{"formula": "Pt6Ni5Hf", "sg": "Cmmm, orthorhombic", "xc": "r2SCAN+SOC", "orbital moments (spins along a, Hf) [μB]": -0.012, "orbital moments (spins along c, Hf) [μB]": -0.016}